Calculations on Ag4TeS7 (space group P1, #1) with r²SCAN (remark: doubtful: the cell and its end members may not have kept one structure) yield a ΔE_mix vs. Cc AgS2 and Cc AgTe2 of -34.22 meV/atom.